compound, space group, case, theory, remark, result
"bare θ-TaN(0001), ending in Ta", -, "C atom (in C2H6N; bonded to 3 H and N, and to Ta of the surface; one of 2 alike) of reacted SiMe2(NMe2)2 (split into C4H12NSi (on Ta) and C2H6N (on Ta)), coverage 1.12 per nm²", r2SCAN ΔSCF on r2SCAN+rVV10 geometries, "its lab check passed, but had no case like this; the surface is metastable, as it has a lower form; other products may be lower", "core-level C 1s binding energy (from the Fermi level, calibrated to one measured line) 285.73 eV"
single iron adatom supported on monolayer HfS2 in the 1T phase, -, unreacted with the surface, r2SCAN+rVV10, this method missed its lab check, binding energy against the free atom (positive if bound) 3.61 eV
Si vacancy near the SiO2/4H-SiC(11-20) interface, -, "2.3 Å into the 4H-SiC from interface 1, at a site bonded to 4 C", HISS, one site in one model; the defect moves or rebonds away from this site; its rebonding leaves an atom further out short of a bond; a broken-symmetry spin state; the same calculation in HSE06 missed its lab check, effective correlation energy U (charge +1) 0.91 eV; effective correlation energy U (charge 0) 0.72 eV
amorphous In-Ga-Zn oxide (In:Ga:Zn = 2:3:1), -, "In atom (neighbours O at 2.10, 2.10, 2.13, 2.21 and 2.33 Å; nearest metal In at 2.99 Å; 1.94 Å from the defect) at an O vacancy with one H 3.0 Å away (charge 0; as H on metal; the missing O was bonded to 2 In, 1 Ga and 1 Zn; the metals nearest to the vacant site are In at 1.9 Å, In at 2.0 Å, In at 2.6 Å, In at 2.9 Å and In at 3.4 Å)", r2SCAN, not checked against measurements; a learned potential made the glass; the structure isn't a minimum in HSE06; this method's Ga and In couplings were 30 to 70% too small in two measured radicals; the isotropic part lacks core polarization; this form is never the stable one in HSE06, isotropic ¹¹⁵In hyperfine coupling 939 MHz; principal ¹¹⁵In hyperfine value (smallest in size) 890 MHz; principal ¹¹⁵In hyperfine value (middle in size) 892 MHz; principal ¹¹⁵In hyperfine value (largest in size) 1034 MHz
Si3H8* → SiH3SiHSiH3* + H* step on CsCl-type RuSi(110) with Ru/Si termination and a CO precoverage of 6.2 nm⁻², -, 0.97 nm² cell, harmonic transition-state theory on RPBE//rev-vdW-DF2, "it may split as it lands; the barrier may be too high, as the path starts above the reactants' lowest state; the reactant is unbound in this method, so this means little", log10 of the forward rate constant in s⁻¹ (200 °C) 0.6; log10 of the forward rate constant in s⁻¹ (300 °C) 2.8; log10 of the forward rate constant in s⁻¹ (400 °C) 4.3
polar orthorhombic (Pca21) HfO2 with Y on 6.25% of the cation sites and P on 6.25% of the cation sites, -, "stress-free, one quasi-random Hf28Y2P2O64 cell, single domain, axis 1 the long one and 3 along the polarization as counted from fluorite", LDA, not checked against measurements, piezoelectric constant e33 -1.86 C/m²; piezoelectric constant e31 -0.20 C/m²; piezoelectric constant e32 -1.97 C/m²; piezoelectric constant e15 -0.09 C/m²; piezoelectric constant e24 0.69 C/m²
reaction HI* → H* + I* on Ru(0001) precovered with 1.3 dmpd per nm², -, "1.59 nm² cell, dmpd: 2,4-dimethylpentadienyl", optB88-vdW//rev-vdW-DF2, the same calculation in rev-vdW-DF2 missed its lab check on clean surfaces' barriers; any barrier to entering the layer is left out; the saddle is mainly another motion than the bond's breaking, energy of the transition state relative to the gas-phase reactant -0.60 eV
monoclinic Al7BN8, Cm, "cobalt substitutional on aluminum (Co_Al), an ordered alloy, on the 4b site with 4 N neighbours at a mean 1.90 Å", DD-RSH-CAM, this method missed its lab check, highest stable charge 3 e
B3-type Zn0.67Mg0.33O:Sc with cation-site occupancies of 12.5% Sc and 6.25% compensating vacancies, -, "stress-free, one quasi-random Zn23Mg16Sc6O48 cell", LDA, not checked against measurements, energy relative to the wurtzite phase 15.6 meV per formula unit
Ir(CH2CCH2) adsorbed on Si-terminated IrSi(011) (axes b < a < c) precovered with 16.5 Si per nm², -, 1.57 nm² cell, RPBE//rev-vdW-DF2, the same calculation in rev-vdW-DF2 missed its lab check on clean surfaces; the surface itself rearranges, "formation energy (against Ir(s), CH4(g) and H2(g)) 3.07 eV; change in adsorption energy from the clean surface (positive if weaker) -1.29 eV"
nearest-neighbor C_S–C_S pair on opposite sides of a free-standing 2H-WS2 monolayer, -, -, HSE06, such values missed their lab check, transition level above valence band (-1/-2) 2.17 eV; transition level below conduction band (-1/-2) 0.19 eV; transition level relative to the vacuum level (-1/-2) -3.94 eV
subsurface interstitial N under the Si-terminated ZrSi2(021) surface, -, "axes c < a < b, the most weakly bound atom of an adsorbed layer of 4.9 N atoms/nm² (3 per cell), with the others left on the surface, most stable site 2.58 to 5.16 Å deep", rev-vdW-DF2, -, vibrational frequency of N in the fixed host (lowest of three modes) 329 cm⁻¹; vibrational frequency of N in the fixed host (middle of three modes) 583 cm⁻¹; vibrational frequency of N in the fixed host (highest of three modes) 740 cm⁻¹
amorphous Ga-Zn oxide (Ga:Zn = 1:1), -, "O atom (bonded to 2 Ga and 1 Zn; 3.93 Å from the defect) at interstitial H (charge +1; as a hydroxyl; nearest metals Zn at 2.4 Å, Zn at 2.5 Å, Zn at 2.5 Å, Ga at 3.0 Å and Zn at 3.0 Å)", r2SCAN, such values missed their lab check; a learned potential made the glass, quadrupole coupling C_Q of ¹⁷O 5.27 MHz; field-gradient asymmetry η 0.10
one Sn atom on free-standing monolayer 1H-WSe2 with two neighbouring empty Se columns, -, where it lands, r2SCAN+rVV10, -, Bader charge of Sn 0.44 e; Hirshfeld moment of Sn 0.00 μB; net spin moment 0.0 μB; shortest Sn-W distance 2.87 Å
an O vacancy with 2 N in place of 2 O beside it near the interface of amorphous SiO2 on amorphous InGaZnO4 (model 2), -, 3.2 Å into the amorphous InGaZnO4 from interface 1, HISS, one site in one model; one charge is only metastable; involves a charge at which two N have bonded as N2 or its anion; the defect moves or rebonds away from this site; a nearby site is lower; a lower state of another sort isn't counted; includes a wider rearrangement of the stack; an unsure charge correction; the same calculation in HSE06 missed its lab check, transition level above valence band of amorphous InGaZnO4 (+6/+5) 4.58 eV
Co(CO)3(NO)* → Co(CO)2(NO)* + CO* on Si-terminated CoSi2(111) with 5.4 CH3 nm⁻² preadsorbed, -, 1.12 nm² cell, RPBE//rev-vdW-DF2, the surface itself rearranges; any barrier to entering the layer is left out, energy of the transition state relative to the gas-phase reactant 1.55 eV
gaseous InH3(py), -, name: trihydrido(pyridine)indium, G0W0@ωB97X-D3(BJ)//ωB97X-D3(BJ), not checked against measurements, "binding energy of occupied level 14 (counted from the highest, with levels of like energy grouped) 23.1 eV; binding energy of occupied level 15 (counted from the highest, with levels of like energy grouped) 25.1 eV; binding energy of occupied level 16 (counted from the highest, with levels of like energy grouped) 26.1 eV; binding energy of occupied level 17 (counted from the highest, with levels of like energy grouped) 30.1 eV"
cubic ordered In0.25Al0.75P, P-43m, "cerium substitutional on indium (Ce_In), an ordered alloy, with the pure elements as reservoirs", rev-vdW-DF2 with HSE06 band edges, not checked against measurements, formation energy with Fermi level in mid gap 0.29 eV; most stable charge with Fermi level in mid gap 0.00 e
a Ga vacancy near the interface of Al2O3 on As-terminated In0.5Ga0.5As(001), -, "5.4 Å into the In0.5Ga0.5As from interface 1, the upper As-terminated (001) face of In0.5Ga0.5As against Al2O3", HSE06, one site in one model; one charge is only metastable; this method missed its lab check, transition level above valence band of In0.5Ga0.5As (-1/-2) 0.60 eV
amorphous ternary oxide containing gallium and zinc in a mole ratio of 5 to 1, -, "Ga atom (bonded to 4 O; 2.45 Å from the defect) at interstitial H (charge +1; as a hydroxyl; nearest metals Ga at 2.4 Å, Ga at 2.4 Å, Ga at 2.5 Å, Ga at 2.9 Å and Zn at 3.1 Å)", HSE06 on r2SCAN geometries, such values missed their lab check; a learned potential made the glass, quadrupole coupling C_Q of ⁷¹Ga 14.6 MHz
bare (10-10) surface of AlN, -, "ordered monolayer of the thiol C12H10S (R-SH → RS* + H*, R = biphenyl-4-yl, H* on a surface anion)", rev-vdW-DF2, this kind of calculation missed its lab check, "packing density with the lowest energy per molecule (out of 2.59, 3.24 and 4.32) 3.24 molecules/nm²"
Si(100)-(2×1) surface made up of H–Si–Si–NH2 dimers with all NH2 groups on one side of the row, -, "band of the twist of NH2 bonded to Hf and Si (one mode per cell) at the reacting site after the step N-H* + Hf(NEtMe)4 → N-Hf(NEtMe)3* + HNEtMe, 1.2 nm² cell", PBEsol, the product may have lower forms, harmonic wavenumber 905 cm-1
MgCl2(10-14) surface, -, "ligand transfer Cl* + Zn(C2H5)2 → C2H5* + ZnCl(C2H5), which hands C2H5 to a top Mg atom (originally bonded to 5 Cl), 1.56 nm² cell", rev-vdW-DF2//r2SCAN+rVV10, not checked against measurements, "adsorption energy before reaction (negative if bound) -0.49 eV; reaction energy (from the separated reactants to the adsorbed products, before desorption) 0.66 eV; reaction energy (from the separated reactants to the separated products, in the surface's lowest form found) 1.00 eV"
indium monophosphide, -, "indium on the phosphorus site (In_P), charge 0, spin 1, about C3v symmetry, nucleus: In with 3 P at 2.56 to 2.57 Å and 1 In at 2.65 Å, 2.65 Å from the atom with the most spin", HSE06, the isotropic part lacks core polarization, isotropic ¹¹⁵In hyperfine coupling a -122 MHz; axial ¹¹⁵In hyperfine coupling b (A∥ = a + 2b) -1.57 MHz